{"formula": "Si: silicon with 1 O and 3 H added, in charge state −1, structure e99217", "xc": "r2SCAN meta-GGA", "energy relative to the starting structure [eV]": -1.98}